Computed values

crystal & space group & functional & distance between the nearest titanium and indium atoms [Å] & distance between the nearest titanium and tin atoms [Å] \\
\hline
Ti$_{2}$InSn & P4/mmm & DFT (r2SCAN) & 3.01 & 3.01 \\